Simulation summary

formula; symmetry; case; theory; remark; result
CsSrF3; Pm-3m; Cl substituting for F, 1 in 21; HSE06; -; "⟨d⟩ from the doped site to its 2 NNs 2.826 angstrom; relative change in volume per atom 2.876 %"
H6NC2OCl; P21/m; Si substituting for N, 1 in 4; r2SCAN+D3(BJ); -; "⟨d⟩ from the doped site to its 2 NNs 1.468 angstrom; relative change in volume per atom 12.85 %"
KAsSe2; Cc; I substituting for Se (site 2 of 4), 1 in 16; PBEsol; doubtful: the result may have an error that comes from the set-up or the analysis; ⟨d⟩ from the doped site to its 2 NNs 3.062 angstrom
antiperovskite SnCa3O; Pm-3m; Bi substituting for Ca, sublattice concentration 1/21; r2SCAN; doubtful: two programs disagree under PBEsol; ⟨d⟩ from the doped site to its 2 NNs 3.022 angstrom
3R-InAgO2; -; Zr substituting for Ag, sublattice concentration 1/16; r2SCAN; -; "⟨d⟩ from the doped site to its 2 NNs 2.077 angstrom; relative change in volume per atom 0.759 %"
triclinic SiO2; P1; F substituting for O (site 7 of 8), sublattice concentration 1/16; PBEsol; doubtful; "⟨d⟩ from the doped site to its 2 NNs 2.095 angstrom; relative change in volume per atom -0.104 %"
BaRuO3; P63mc; F substituting for O, 5.56% F; r2SCAN; -; ⟨d⟩ from the doped site to its 2 NNs 2.163 angstrom
orthorhombic TiBaO3; Amm2; As substituting for O (next to 2 Ti), sublattice concentration 1/24; HSE06; -; "⟨d⟩ from the doped site to its 2 NNs 2.393 angstrom; relative change in volume per atom 6.715 %"
cubic FeBaO3; -; Se substituting for O, 16.7% Se substitution; r2SCAN; -; "⟨d⟩ from the doped site to its 2 NNs 2.506 angstrom; relative change in volume per atom 30.46 %"
monoclinic PdFe2Nb8Sb4; C2; Mo substituting for Nb, sublattice concentration 1/16; r2SCAN; doubtful: the cells may differ in a second way, such as a distortion that only some of them made, so their differences needn't come from the stated change; ⟨d⟩ from the doped site to its 2 NNs 2.588 angstrom
rhombohedral BiBaO3; -; As substituting for O, sublattice concentration 1/18; r2SCAN; doubtful: the cells may differ in a second way, such as a distortion that only some of them made, so their differences needn't come from the stated change; "⟨d⟩ from the doped site to its 2 NNs 1.750 angstrom; relative change in volume per atom 13.28 %"
trigonal HgO; P3221; Ta substituting for Hg, 16.7% Ta substitution; r2SCAN+rVV10; -; "⟨d⟩ from the doped site to its 2 NNs 2.061 angstrom; relative change in volume per atom -4.965 %"
cubic NbBaO3; -; Cl substituting for O, sublattice concentration 1/24; r2SCAN; -; "⟨d⟩ from the doped site to its 2 NNs 2.330 angstrom; relative change in volume per atom 3.039 %"
orthorhombic KP; P212121; Te substituting for P (6-fold site), sublattice concentration 1/16; HSE06; doubtful: a label or description may not fit the structure that was computed; ⟨d⟩ from the doped site to its 2 NNs 2.955 angstrom
sodalite-type Al6Ca4O13; -; S substituting for O (3-fold site), 7.69% S substitution; PBEsol; -; "⟨d⟩ from the doped site to its 2 NNs 2.213 angstrom; relative change in volume per atom 3.768 %"
elpasolite-type FeLiK2F6; -; Cl substituting for F, sublattice concentration 1/24; HSE06; -; "⟨d⟩ from the doped site to its 2 NNs 2.398 angstrom; relative change in volume per atom 5.571 %"
trigonal S; P32; substitutional Co dopant (site 2 of 2), sublattice concentration 1/27; r2SCAN+D3(BJ); -; "⟨d⟩ from the doped site to its 2 NNs 2.212 angstrom; relative change in volume per atom -1.454 %"
high-pressure UO3; -; W substituting for U, sublattice concentration 1/8; PBEsol; doubtful; ⟨d⟩ from the doped site to its 2 NNs 1.819 angstrom
TiV2Sn; P42/mmc; Nb substituting for Ti, 25% Nb; r2SCAN; doubtful: the cells may differ in a second way, such as a distortion that only some of them made, so their differences needn't come from the stated change; ⟨d⟩ from the doped site to its 2 NNs 2.415 angstrom
trigonal Te; P3121; substitutional Be dopant, 11.1% Be substitution; r2SCAN; -; "⟨d⟩ from the doped site to its 2 NNs 2.411 angstrom; relative change in volume per atom -6.804 %"
orthorhombic CuC2N3; Cmcm; Sc substituting for Cu, 16.7% Sc substitution; r2SCAN+D3(BJ); -; "⟨d⟩ from the doped site to its 2 NNs 2.149 angstrom; relative change in volume per atom -10.07 %"
Ba2UCoO6; Fm-3m; S substituting for O, 1 in 24; PBEsol; -; "⟨d⟩ from the doped site to its 2 NNs 2.304 angstrom; relative change in volume per atom 1.827 %"
hexagonal Ga9Ni2Sr; P6/mmm; Pb substituting for Ga (2-fold site), sublattice concentration 1/18; r2SCAN; doubtful: the cell's symmetry or starting geometry may have kept it from a lower structure; ⟨d⟩ from the doped site to its 2 NNs 2.476 angstrom
tetragonal Nb4BSi; P4/mcc; W substituting for Nb, sublattice concentration 1/16; r2SCAN; doubtful: the cells may differ in a second way, such as a distortion that only some of them made, so their differences needn't come from the stated change; ⟨d⟩ from the doped site to its 2 NNs 2.341 angstrom
orthorhombic Hf2CaBaO6; Imm2; Cl substituting for O (site 2 of 3), sublattice concentration 1/18; r2SCAN; -; "⟨d⟩ from the doped site to its 2 NNs 2.503 angstrom; relative change in volume per atom 3.676 %"
orthorhombic GaIn2BAs4; Pmm2; N substituting for As (next to 2 B), sublattice concentration 1/16; r2SCAN; -; "⟨d⟩ from the doped site to its 2 NNs 1.352 angstrom; relative change in volume per atom 0.938 %"